DFT results

* Bi₃GaSe₃Te₃ (Pm, No. 6): r2SCAN+rVV10 lowest optical phonon frequency at Γ (imaginary shown as negative) -72.40 cm-1
* GaIn₄PAs₄ (Imm2, No. 44): HISS theoretical direct band gap 1.057 eV, directional harmonic mean hole mass ⟨1/mh*⟩⁻¹ 0.142 mₑ
* NaLi2As (Fm-3m): vdW-DF-cx theoretical direct band gap 1.503 eV
* Rb2KPdCl5F (Cm): DFT-r2SCAN (remark: doubtful: the average over energy may be far from the value at the Fermi level itself, and can even change the other way) density of states within about 0.2 eV of the Fermi energy 0.522 states/eV per atom
* AlAg₂La₃ (P3̄m1, No. 164): DFT-HSE06 (remark: doubtful: it includes the strain energy of another functional's geometry) E_form -0.33 eV/atom
* Pd₃NbMg₂ (P4/mmm, No. 123), +1% biaxial strain parallel to (100): DFT-HSE06 density of states within about 0.2 eV of the Fermi energy 0.355 states/eV per atom, strain energy 1.680 meV atom⁻¹, ⟨σ∥⟩ (tension positive) 1.842 GPa
* LiAgTa2S6 (R3): DFT-r2SCAN cell volume per atom 19.8 A^3/atom
* AuAlS2 (I-42d): RS-DDH theoretical bandgap 1.93 eV
* Pt₅IrNb₂ (I4/mmm, No. 139), under uniaxial strain of -3% in the [100] direction, other dimensions fixed: BEEF-vdW density of states within about 0.2 eV of the Fermi energy 0.983 states/eV per atom, strain energy 20.37 meV atom⁻¹, tension-positive uniaxial stress -14.25 GPa
* AlNi₆Zr (P4/mmm, No. 123), P = 8 GPa: DFT-HSE06 (remark: without LO-TO splitting) ω_max(Γ) 349 cm-1
* Hf2ZrIr6Pt3 (C2/m), -0.75% biaxial strain in the (001) plane: DFT-HSE06 density of states within about 0.4 eV of the Fermi energy 0.317 states/eV per atom, strain energy 3.593 meV atom⁻¹, ⟨σ∥⟩ (tension positive) -5.155 GPa
* NiCuTe (F-43m): MS2 density of states within about 0.2 eV of the Fermi energy 0.516 states/eV per atom, Fermi-surface average of vF 6.017 10⁵ m/s